Simulation summary

rev-vdW-DF2 predicts that a single Mg adatom on bare θ-TaN(0001), ending in Ta (remark: the same calculation in r2SCAN+rVV10 missed its lab check on barriers) has an Ed (hopping, easiest direction) of 0.135 eV.

DFT (r2SCAN) predicts that Si at an interstitial site in zinc-blende GaP (remark: the guest may have taken a host atom's site; this charge state isn't settled) has a silicon Bader net charge at a total defect charge of +3 of 1.95 e.

DFT (r2SCAN) gives an O atom (bonded to 3 In; 3.26 Å from the defect) at interstitial H (charge +1; as a hydroxyl; nearest metals In at 2.5 Å, In at 2.7 Å, Zn at 2.7 Å, In at 2.9 Å and In at 3.1 Å) in amorphous In-Ga-Zn oxide (In:Ga:Zn = 10:1:1) (remark: such values missed their lab check; a learned potential made the glass) an oxygen-17 quadrupolar coupling C_Q of 5.28 MHz and a quadrupolar asymmetry parameter ηQ of 0.06.

DD-RSH-CAM predicts that a Mo-for-Ti substitution in rhombohedral Pb₂ZrTiO₆ (R3m) has a ZPL energy for hole capture by the +1 charge state of 2.20 eV, a structural relaxation energy after a defect of charge +1 captures a hole of 1.11 eV, an average phonon energy for hole capture in charge state +1 of 80 meV, a classical barrier for nonradiative hole capture in charge state +1 of 0.27 eV, a luminescence band maximum for radiative capture of a hole by the defect with charge +1 of 1.10 eV and an emission FWHM at 300 K for hole capture in charge state +1 of 0.73 eV.

r2SCAN+rVV10 gives the etch step (*O)3Si(OH) + HCl(g) → (*O)3SiCl + H2O(g) (HCl replacing OH) on amorphous SiO₂ surface with 1.4 free OH/nm² (at the Si that starts bonded to O at 1.62, O at 1.63, O at 1.65 and O at 1.66 Å, whose 1.62 Å bond breaks, 1.45 nm² cell) (remark: one patch of a glass that a learned potential made; one site of one small amorphous model; the surface is metastable, as it has a lower form) a vacuum-referenced highest occupied eigenvalue of the slab prior to the step of -8.00 eV, a slab LUMO energy vs. vacuum before the reaction step of -2.22 eV, a highest occupied energy level of the slab relative to vacuum after the reaction step and removal of any gaseous product of -7.95 eV and a lowest unoccupied energy level of the slab relative to vacuum after the reaction step and removal of any gaseous product of -2.17 eV.

RPBE predicts that atomic S adsorbed on clean Ir(111) (coverage 0.98 per nm²) (remark: the same calculation in r2SCAN+rVV10 missed its lab check) has an E_slab+ads − E_slab − E_ads,free of -4.91 eV.

transition-state theory on CCSD(T)//PBE0-D3(BJ) predicts that the gas-phase reaction PH2(OtBu) → PH2(OH) + Me2C=CH2 (remark: not checked against measurements) has a log10 of the first-order rate coefficient at the high-pressure limit, in s⁻¹, at 200 °C of -11.3, a log10 of the first-order rate coefficient at the high-pressure limit, in s⁻¹, at 300 °C of -6.8 and a log10 of the first-order rate coefficient at the high-pressure limit, in s⁻¹, at 400 °C of -3.6.

DFT (PBEsol) gives a 2-atom Ni cluster on CH₃-terminated Si(111), with one CH₃ per top-layer Si atom (lowest form found, unreacted with the surface) (remark: the same calculation in r2SCAN+rVV10 missed its lab check; an atom lies within the surface; may include a change of the surface itself; includes the cost of raising sunken adatoms to the surface) an island binding energy per atom with respect to well-separated adatoms (> 0 if bound) of -0.71 eV and an adatom detachment energy (one atom, final state an isolated adatom) of -1.41 eV.

harmonic transition-state theory on rev-vdW-DF2 gives the reaction TiCp2* → Ti(cyclo[CCHCHCHCH])(Cp)* + H* on Al-terminated Al3Ti(110) (remark: this method missed its lab check on barriers; the barrier may be too low, as DFT didn't follow the whole path) a log₁₀(k_−1/s⁻¹), reverse step, per site with θ = 1 for each reacting adsorbate, T = 300 °C of 4.3.

r2SCAN+rVV10 gives a free-standing wurtzite (P6_3mc) AlN(112̄0) slab with 10 cation layers (with 1 HCl taken up on each face per 27 Å² cell) (remark: not checked against measurements) a polar displacement at the film center normalized to the bulk value (along the bulk polar direction) of 100 %, a magnitude of the cation off-centring relative to the anions, parallel to the surface, at the centre of the film of 0.587 Å and a magnitude of the out-of-plane cation–anion polar displacement at the film center of 0.000 Å.

DFT (r2SCAN) predicts that a Mg-for-Zn substitution in wurtzite ZnO (P6₃mc) (neutral) has a shortest Mg–O distance around Mg (×4) of 1.96 Å and a radial force constant kr between Mg and each of its 4 nearest O neighbours of 6.7 eV/Å².

r2SCAN-D4//ωB97X-D3(BJ) gives gaseous BF3(NCMe) (name: (acetonitrile)trifluoroboron) (remark: not checked against measurements; the double hybrid and the other functionals disagree) a first vertical ionization energy of 12.17 eV.

hybrid DFT (HSE06) gives a Re-for-Ga substitution in rhombohedral ZnInGaO₄ (R3m) a shortest Re–O bond length, q = +4 of 1.77 Å, a Δr(Re) from the lattice site, q = +4 of 0.00 Å, a shortest Re–O bond length, q = +3 of 1.75 Å, a Δr(Re) from the lattice site, q = +3 of 0.07 Å, a shortest Re–O bond length, q = +2 of 1.84 Å and a Δr(Re) from the lattice site, q = +2 of 0.00 Å.

r2SCAN on r2SCAN+rVV10 geometries predicts that a surface Cu atom (bonded to 9 Cu, and to B and Cl of the adsorbate; 0.1 Å above the adsorbate-free surface's top heavy atom; one of 3 alike) beside intact adsorbed BCl3 on pristine copper (111) substrate (coverage 1.14 per nm²) has an atoms-in-molecules (AIM) charge on Cu in the ground state of 0.11 e and a net Bader charge of the core-ionized copper atom, core-hole charge included of 0.62 e.

transition-state theory on rev-vdW-DF2//r2SCAN+rVV10 predicts that the reaction MoO2Cl2 → MoO2Cl* + Cl* at a full inhibitor layer of trimethoxy(phenyl)silane (bound by SiPh(OMe)3 → SiC9H13O3* + ½ H2; 1.3 per nm²), less one molecule per cell, on clean (110) surface of molybdenum (1.54 nm² cell, gas at 10 Pa) (remark: not checked against measurements; an upper limit; with estimated vibrations) has a log10 of the net turnover frequency in s⁻¹ at 250 °C, neglecting competing reactions of 4.2, a log10 of the net turnover frequency in s⁻¹ at 400 °C, neglecting competing reactions of 4.2 and a log10 of the net turnover frequency in s⁻¹ at 550 °C, neglecting competing reactions of 4.1.

DFT (LDA) predicts that t-ZrO₂:Pb (P42/nmc) with 9.38% Pb on the cation sublattice and 4.69% charge-compensating V_O on the O sublattice (stress-free, one quasi-random Zr29Pb3O61 cell) (remark: not checked against measurements; the tetragonal cell is distorted, and is tetragonal only on average) has an ε∞ (mean) of 5.71.